Simulation summary

low-density a-InGaZnO$_4$ model with ρ = 5.24 g·cm⁻³, O atom (bonded to 1 In, 1 Ga and 1 Zn; to 2 In, 1 Ga and 1 Zn without the defect; 3.16 Å from the defect) at interstitial H (charge -1; as H on metal; nearest metals Ga at 1.6 Å, In at 2.0 Å, Ga at 2.9 Å, Ga at 3.1 Å and Ga at 3.1 Å) by LAK on r2SCAN geometries (remark: such values missed their lab check; a learned potential made the glass; usually not the lowest form at this charge) -> C_Q (e²qQ/h) of ¹⁷O 3.07 MHz